Calculated properties

CHCHC/ScSi(010) (Sc/Si-terminated, axis convention c < a < b)
functional: rev-vdW-DF2
nearest surface Si distance from adsorbate C: 1.92 angstrom
nearest surface Sc distance from adsorbate C: 2.30 angstrom
length of the longest C-C bond within the adsorbed species: 1.44 angstrom
d_max(C-H) within the adsorbate: 1.11 angstrom

OH-terminated amorphous Al2O3 (7.2 OH nm⁻²), reaction [C4H10N]* + MoO2Cl2 → Cl* + [C4H10N]MoO2Cl* at a full inhibitor layer of butylamine (bound by BuNH2 + OH* → C4H10N* + H2O; 3.6 per nm²), less one molecule per cell,, 10 Pa gas pressure, 1.11 nm² cell
functional: transition-state theory on HSE06-D3(BJ)//r²SCAN+rVV10
remark: not checked against measurements; an unconfirmed saddle; one patch of a glass that a learned potential made; other bonds change too; the product can fall back, so it assumes a further step that takes 1 s; the slab has a lower form; with estimated vibrations
log10 of the net rate per site in s⁻¹ at 250 °C, ignoring competing reactions: 0.2
log10 of the net rate per site in s⁻¹ at 400 °C, ignoring competing reactions: -0.1
log10 of the net rate per site in s⁻¹ at 550 °C, ignoring competing reactions: -2.0

Mn at a Σ = 11 (113)[1-10] symmetric tilt GB in body-centred cubic Mo, 1 solute atom per 0.99 nm²
functional: DFT (r2SCAN)
remark: only its sign was checked against measurements
effect of solute on work of separation, per solute atom, Rice-Wang (positive = cohesion-enhancing, negative = embrittling), ground-state solute site on either fracture surface: -0.33 eV
solute-induced change in work of separation, with the solute at its most stable site on either fracture surface: -0.05 J/m²

elementary step SiH2CH3* + * → SiHCH3* + H* on tetragonal WSi2(112) with Si termination
functional: harmonic transition-state theory on RPBE//rev-vdW-DF2
remark: the saddle has no imaginary mode on a rigid slab
lg(k_fwd/s⁻¹) at 200 °C: 7.0
lg(k_fwd/s⁻¹) at 300 °C: 7.8
lg(k_fwd/s⁻¹) at 400 °C: 8.3
log10 of the backward rate constant in site⁻¹ s⁻¹ at 300 °C and unit coverages: 6.6

O vacancy near the interface of amorphous Al2O3 on the (001) surface of bixbyite In2O3, 5.1 Å into the amorphous Al2O3 from interface 2, total charge +1, reaction: H in the O vacancy → the vacancy + H on a nearby anion
functional: HISS
remark: one path at one site in one model; not checked against measurements
activation barrier in the forward direction: 2.69 eV

non-crystalline In–Ga–Zn oxide with [In]:[Ga]:[Zn] = 2:1:1, In atom (bonded to 5 O at 2.08 to 2.28 Å), pristine, quenched model 1
functional: DFT (r2SCAN)
remark: such values missed their lab check, which had only other elements; a learned potential made the glass; the sign means little, as η is near 1
nuclear quadrupole interaction constant C_Q(¹¹⁵In): 141 MHz
asymmetry parameter η of the electric field gradient tensor: 0.91

CsCl-type RhZn
functional: r²SCAN + SOC
remark: not checked against measurements
λep: 0.231
transport electron-phonon coupling constant λtr: 0.242
ω_log: 13.9 meV

interstitial molecular O2 in amorphous indium gallium oxide (In:Ga = 2:1), next to a cavity, relaxed structure at charge 0: triplet O2 bound to In through one O at 2.46 Å, second O not metal-bound
functional: hybrid DFT (HSE06)
remark: a learned potential made the glass; not checked against measurements, and a related check on crystals missed; one site in one model
(0/2-) defect level below the bottom of the conduction band: 1.08 eV
(0/1-) defect level below the bottom of the conduction band: 1.38 eV
(1-/2-) defect level below the bottom of the conduction band: 0.78 eV

zircon (ZrSiO4), silicon monovacancy (V_{Si}), charge -3, spin 1/2, about Cs symmetry, nucleus: Zr with 8 O at 1.91 to 2.37 Å, 4.52 Å from the atom with the most spin
functional: PBEsol on HSE06 geometries
remark: this charge is never the stable one; the isotropic part lacks core polarization
axial hyperfine parameter b of ⁹¹Zr (defined by A∥ = a + 2b): -1.23 MHz

hexagonal aluminum nitride (AlN) [P6_3mc], primary knock-on nitrogen atom, wurtzite lattice, 4 Al nearest neighbours, simulation cell of 192 atoms at 0 K, initial velocity at roughly 3° to [000-1] and 3° to the direction towards a bonded neighbour, along a line passing 0.1 Å from the Al atom 1.9 Å in front, a single 117 eV recoil event
functional: HSE06 on r²SCAN geometries
remark: not checked against measurements
maximum potential energy along the trajectory relative to the perfect crystal: 78.35 eV

the aqueous equilibrium [Ba(H2O)9]²⁺ + C2O4²⁻ ⇌ [Ba(C2O4)(H2O)8] + H2O, ligand, in any protonation state: oxalate
functional: ωB97M-V/SMD//B3LYP-D4 with no outer waters
remark: this method missed its lab check; the method's mean absolute error on like measurements is 8.1 log units
lg K for complex formation at 25 °C: 3.9
standard reaction Gibbs energy at 25 °C: -22.5 kJ mol⁻¹

monoclinic hafnium oxide [P2_1/c], phosphorus substitutional on oxygen (P_{O}), charge +2, spin 1/2, on the O site with 3 Hf at a mean 2.08 Å, about C1 symmetry, nucleus: P with 1 O at 1.69 Å and 3 Hf at 2.50 to 2.82 Å, part of the defect and with the most spin
functional: hybrid DFT (HSE06)
remark: this charge is never the stable one; the isotropic part lacks core polarization
isotropic ³¹P hyperfine coupling constant: 231 MHz
³¹P dipolar HFC A_dip (A∥ = A_iso + 2A_dip): 229 MHz

cyclo[C(C(CH2)(CH3))CHCHC(CH2)CHCH]_ad + O_ad → cyclo[C(C(CH)(CH3))CHCHC(CH2)CHCH]_ad + OH_ad on the (0001) surface of Ru
functional: optB88-vdW//rev-vdW-DF2
remark: the same calculation in rev-vdW-DF2 missed its lab check
reaction barrier referenced to the separately adsorbed reactants: 1.58 eV

H3O⁺-assisted Si–O bond cleavage by HF in the low-k organosilicate cluster model Si(OSiH3)2(CH3)-OSiH3 in aqueous solution, 3 additional explicit water molecules, 1 M preassociated etchant, direct pathway without adduct formation
functional: PBE0-D3(BJ)/SMD//B3LYP-D4
remark: this method missed its lab check; the change with temperature is unreliable
base-10 logarithm of the per-bond Eyring rate in s⁻¹ at 80 °C and a pre-associated etchant concentration of 1 mol L⁻¹: -2.1

Al(111) with adsorbed GeH4 and no other surface species or termination layer, coverage 0.91 × 10¹⁴ cm⁻², molecular state
functional: r²SCAN+rVV10
remark: some Bader basins are ill defined
Bader net charge on the adsorbed molecule or its fragments: -0.03 e

amorphous InGaZnO4 (a-InGaZnO4), Zn atom (with a share of the trapped electrons; neighbours O at 1.96, 1.98 and 2.18 Å; nearest metal In at 2.78 Å; 4.15 Å from the defect) at interstitial H (charge -1; as a hydroxyl; nearest metals Zn at 2.4 Å, Ga at 2.5 Å, Ga at 2.7 Å, Zn at 2.9 Å and Zn at 2.9 Å)
functional: DFT (r2SCAN)
remark: a learned potential made the glass; it may ionize in a larger cell; metals trap two of the electrons, and in HSE06 such forms are almost never as stable as charge +1
change in atomic-sphere s occupancy Δns (same atom, with the defect minus without): 0.05

non-crystalline In–Ga–Zn oxide with [In]:[Ga]:[Zn] = 2:3:1, O atom (neighbours Ga at 1.84 Å (which has 4 O), In at 2.12 Å (4 O), In at 2.24 Å (6 O); 3.26 Å from the defect) at an O vacancy (charge +1; the missing O was bonded to 2 In and 1 Ga; nearest metals In at 1.7 Å, Ga at 1.8 Å, In at 2.5 Å, Ga at 2.9 Å and Zn at 3.0 Å)
functional: LAK on r²SCAN geometries
remark: a learned potential made the glass; this form is never the stable one in HSE06
spin-up minus spin-down s-electron count in the atomic PAW sphere: 0.006 electrons
p spin population ρp inside the atom's PAW sphere: 0.078 electrons

Si-Si bond-breaking attack of HF2⁻(aq) on the SiH2(OH)-Si(OH)3 cluster model of silicon, 3 extra explicit H2O, [etchant] = 1 M, associative pathway
functional: r²SCAN-D4/SMD//B3LYP-D4
remark: this method missed its lab check; the change with temperature is unreliable; B3LYP-D4 and ωB97M-V disagree, so the saddle may be misplaced
log10 k (Eyring, per bond, k in s⁻¹, 80 °C, 1 M etchant): -1.7

bare TiN(100) versus amorphous SiO2 with 4.1 OH per nm², initial uptake of MoO2Br2 after the inhibitor (dimethylamino)trimethylsilane (100 Pa; a full layer wherever it stays), precursor at 10 Pa
functional: transition-state theory on r²SCAN+rVV10 (no better than guessing on published processes)
remark: this method missed its lab check on sticking probabilities; first steps on ideal surfaces, not a film's selectivity; one patch of a glass that a learned potential made; the slab has a lower form; this approach missed its lab check on selectivity
log₁₀ of the uptake selectivity ratio, TiN(100) over SiO2, at 250 °C: 13.3

amorphous In-Ga oxide (In:Ga = 3:1), O atom (bonded to 1 In and 2 Ga; 3.61 Å from the defect) at interstitial H (charge +1; as a hydroxyl; nearest metals In at 2.5 Å, In at 2.7 Å, In at 2.7 Å, In at 2.9 Å and In at 3.0 Å)
functional: LAK on r²SCAN geometries
remark: such values missed their lab check; a learned potential made the glass; includes a lasting rearrangement of the glass
¹⁷O NMR quadrupolar coupling parameter C_Q: -4.71 MHz

MgO [Fm-3m], interstitial Ni, neutral, 1e20 defects/cm³
functional: r²SCAN + T-matrix and Boltzmann transport
remark: this method missed its lab check; rough, as an atom is too loosely held to be harmonic
200 K lattice thermal conductivity: 39.2 W/mK
400 K lattice thermal conductivity: 25.6 W/mK
600 K lattice thermal conductivity: 18.1 W/mK

bare W(110), reaction MoCp2H2 → C10H11Mo* + H* (by C-H scission; MoCp2H2 = bis(cyclopentadienyl)dihydridomolybdenum) at a full inhibitor layer of acetic acid (bound by AcOH → C2H3O2* + ½ H2; 7.4 per nm²), 1.48 nm² cell, gas at 10 Pa
functional: transition-state theory on optB88-vdW//r²SCAN+rVV10
remark: not checked against measurements; from a constrained structure, not a true saddle; with estimated vibrations
log10[k(250 °C)/s⁻¹] for the adsorbed precursor state reacting: -63.1

La-doped tetragonal (P42/nmc) ZrO2 with La on 6.25% of cation sites and compensating vacancies on 1.56% of O sites, Zr30La2O63 SQS supercell, one configuration, matched to the polar phase's (001) plane at -3% biaxial strain, own lowest-energy orientation
functional: DFT-PBEsol
remark: the same calculation in r2SCAN+rVV10 missed its lab check; functionals disagree widely
tr(ε^S)/3 (static, relative): 44.8
out-of-plane static dielectric constant at fixed strain, with the fourfold axis along the film normal: 21.2
minimum principal value of the static relative permittivity tensor at fixed strain: 21.2
intermediate principal low-frequency dielectric constant at constant strain, ionic plus electronic: 51.9
ε_max^S (static, largest principal value): 61.3

amorphous In-Ga-Zn oxide (In:Ga:Zn = 1:4:1), O atom (bonded to 1 In and 2 Ga; 3.56 Å from the defect) at an O vacancy holding two H (charge +2; as one H on metal and a hydroxyl; the missing O was bonded to 3 Ga; nearest metals Ga at 1.8 Å, Ga at 2.4 Å, Ga at 2.8 Å, Ga at 2.9 Å and Ga at 3.1 Å)
functional: LAK on r²SCAN geometries
remark: such values missed their lab check; a learned potential made the glass
¹⁷O NMR quadrupolar coupling parameter C_Q: 3.31 MHz